Calculated properties

NaPb2PuCl8 in P2/m, no. 10 by r²SCAN+U → depth of the opposite-spin VBM below the overall VBM 0.77 eV, CBM offset between the two spin channels 1.30 eV
K2(PF6)F2 in C2/m by r²SCAN → depth of the opposite-spin VBM below the overall VBM 0.48 eV, CBM offset between the two spin channels 4.96 eV